{"compound": "monoclinic Pb2Pu2O7", "space_group": "Cm, #8", "method": "r2SCAN+U", "other spins edge below the valence band top [eV]": 0.00, "other spins edge above the conduction band bottom [eV]": 1.31}
{"compound": "Bi2NpMoO8", "space_group": "C2/m", "method": "r2SCAN+U", "other spins edge below the valence band top [eV]": 0.60, "other spins edge above the conduction band bottom [eV]": 0.50}
{"compound": "orthorhombic CsCuNiF5", "space_group": "Imma, #74", "method": "r2SCAN+U", "other spins edge below the valence band top [eV]": 0.03, "other spins edge above the conduction band bottom [eV]": 2.01}
{"compound": "K2WF7", "space_group": "C2/c", "method": "r2SCAN+U", "other spins edge below the valence band top [eV]": 2.99, "other spins edge above the conduction band bottom [eV]": 0.63}
{"compound": "triclinic C16H28CoN10O10", "space_group": "P-1, #2", "method": "r2SCAN+rVV10", "other spins edge below the valence band top [eV]": 0.67, "other spins edge above the conduction band bottom [eV]": 0.82}
{"compound": "monoclinic Sr2CmOsO6", "space_group": "P21/c, #14", "method": "r2SCAN", "other spins edge below the valence band top [eV]": 0.44, "other spins edge above the conduction band bottom [eV]": 2.50}
{"compound": "Cs3AcU2Se6", "space_group": "C2/m", "method": "r2SCAN+rVV10", "other spins edge below the valence band top [eV]": 2.29, "other spins edge above the conduction band bottom [eV]": 0.24}
{"compound": "monoclinic Cs2AcUS4", "space_group": "P2/m, #10", "method": "r2SCAN+rVV10", "other spins edge below the valence band top [eV]": 2.67, "other spins edge above the conduction band bottom [eV]": 0.20}
{"compound": "Gd3WO6(BO3)", "space_group": "P63", "method": "r2SCAN", "other spins edge below the valence band top [eV]": 0.06, "other spins edge above the conduction band bottom [eV]": 0.02}
{"compound": "Na4NiF6", "space_group": "R-3c", "method": "r2SCAN+U", "other spins edge below the valence band top [eV]": 0.11, "other spins edge above the conduction band bottom [eV]": 0.10}
{"compound": "orthorhombic Gd7YO12", "space_group": "I212121, #24", "method": "r2SCAN", "other spins edge below the valence band top [eV]": 0.11, "other spins edge above the conduction band bottom [eV]": 0.19}
{"compound": "rhombohedral Cs3Ce3PaSe8", "space_group": "R-3m, #166", "method": "r2SCAN+rVV10", "other spins edge below the valence band top [eV]": 0.21, "other spins edge above the conduction band bottom [eV]": 0.03}
{"compound": "CsYCoBr6", "space_group": "C2", "method": "r2SCAN+U+rVV10", "other spins edge below the valence band top [eV]": 0.12, "other spins edge above the conduction band bottom [eV]": 1.35}
{"compound": "orthorhombic Ba2MnS3F2", "space_group": "Pnma, #62", "method": "r2SCAN", "other spins edge below the valence band top [eV]": 0.94, "other spins edge above the conduction band bottom [eV]": 1.03}
{"compound": "triclinic SrLaMnSnO6", "space_group": "P1, #1", "method": "r2SCAN+U", "other spins edge below the valence band top [eV]": 1.45, "other spins edge above the conduction band bottom [eV]": 1.59}
{"compound": "trigonal Ag3Fe(CN)6", "space_group": "P-31m, #162", "method": "r2SCAN", "other spins edge below the valence band top [eV]": 0.07, "other spins edge above the conduction band bottom [eV]": 2.93}
{"compound": "monoclinic CuPdP2O7", "space_group": "C2/c, #15", "method": "r2SCAN+U", "other spins edge below the valence band top [eV]": 0.02, "other spins edge above the conduction band bottom [eV]": 0.56}
{"compound": "monoclinic Ca3PuN4", "space_group": "C2/m, #12", "method": "r2SCAN", "other spins edge below the valence band top [eV]": 0.59, "other spins edge above the conduction band bottom [eV]": 0.29}
{"compound": "CoTi3Sn2(PO4)6", "space_group": "P1", "method": "r2SCAN+U", "other spins edge below the valence band top [eV]": 0.44, "other spins edge above the conduction band bottom [eV]": 0.00}
{"compound": "monoclinic Pu(SeO3)2", "space_group": "P21/c, #14", "method": "r2SCAN+U", "other spins edge below the valence band top [eV]": 0.22, "other spins edge above the conduction band bottom [eV]": 1.06}
{"compound": "rhombohedral SrRhF6", "space_group": "R-3, #148", "method": "r2SCAN", "other spins edge below the valence band top [eV]": 0.34, "other spins edge above the conduction band bottom [eV]": 2.35}
{"compound": "monoclinic C8H12Cu2O8P2", "space_group": "P21/c, #14", "method": "r2SCAN+rVV10", "other spins edge below the valence band top [eV]": 0.05, "other spins edge above the conduction band bottom [eV]": 0.10}
{"compound": "triclinic C16H28N10NiO10", "space_group": "P-1, #2", "method": "r2SCAN+rVV10", "other spins edge below the valence band top [eV]": 0.11, "other spins edge above the conduction band bottom [eV]": 0.07}
{"compound": "tetragonal MgFeTiO4", "space_group": "P41, #76", "method": "r2SCAN+U", "other spins edge below the valence band top [eV]": 0.79, "other spins edge above the conduction band bottom [eV]": 0.40}